Computed values

a single O adatom on W(110) | r2SCAN+rVV10 | distance to the nearest W atom (at the easiest hop's saddle) 1.94 Å | height above the clean surface's outermost atom (at the easiest hop's saddle) 1.39 Å | Bader charge (at the easiest hop's saddle) -1.10 e | magnitude of its Hirshfeld spin moment (at the easiest hop's saddle) 0.00 μB
a single F adatom on bare tetragonal W2N(001), of the β-Mo2N type | rev-vdW-DF2 (remark: the surface is metastable, as it has a lower form) | distance to the nearest W atom (at the easiest hop's saddle) 2.10 Å | height above the clean surface's outermost atom (at the easiest hop's saddle) 1.40 Å | Bader charge (at the easiest hop's saddle) -0.72 e | magnitude of its Hirshfeld spin moment (at the easiest hop's saddle) 0.00 μB